Computed values

With DFT (LDA), we obtain for Sc5NiAg4 [P4/mmm] a theoretical energy band gap of 0.00 eV.
Calculations on a (11-20) thin film of Bi1 O3 Sr1 (ca. 12 Å thick, in the ordered crystal's own setting, outermost O sites occupied by Se) with MS-B86bl yield a valence band maximum below the vacuum level of 6.05 eV.
Calculations on a neutral gallium self-interstitial in Ga2 Mg1 Zn6 [Immm] (cell size N_atoms = 27) with r²SCAN+D3(BJ)-ATM+SOC yield a near-Fermi-level density of states (DOS, window half-width ≈ 0.4 eV) of 0.277 states/eV per atom.
With hybrid DFT (HSE06), we obtain for Cr substituting for Si (9-fold site) in Ta5Si3 [Fmmm] (1 in 12) a near-Fermi-level density of states (DOS, window half-width ≈ 0.4 eV) of 0.289 states/eV per atom.
With N12, we obtain for a (11-20) thin film of La1 Si3 Ta1 (ca. 9 Å thick, in the ordered crystal's own setting, outermost Si sites occupied by Sn) a theoretical energy band gap of 0.00 eV.
With DFT (LDA), we obtain for the (100) surface of LaCoBN [P4/nmm] (16.6 Å film) a near-Fermi-level density of states (DOS, window half-width ≈ 0.2 eV) of 0.287 states/eV per atom.
With DFT (PBEsol), we obtain for Nb6 Pd1 W1 [I4/mmm] a near-Fermi-level density of states (DOS, window half-width ≈ 0.2 eV) of 0.757 states/eV per atom, a shear modulus (VRH average) of 67.52 GPa, a Hill-averaged Young's modulus of 182.6 GPa, an elastic modulus C11 of 307.3 GPa, an elastic modulus C12 of 162.5 GPa and an elastic modulus C13 of 153.6 GPa.
Calculations on the (11-20) surface of SrIrZn2 [R-3m] (8.6 Å film) with MS-B86bl (remark: doubtful: it includes the strain energy of another functional's geometry) yield a surface formation energy of 1.02 J/m².